| crystal | case | functional | remark | defect formation energy in charge state +1 [eV] |
|---|---|---|---|---|
| near-interface H interstitial in Si₄O₅N₂/Si(001) | 0.9 Å into the Si from interface 1, bonded to 1 N at charge +1, bonded to 1 Si at charge -1, Fermi level at the VBM of Si, against H2 molecules | DFT-r2SCAN | one site in one model; its depth differs with its charge; not checked against measurements | 0.06 |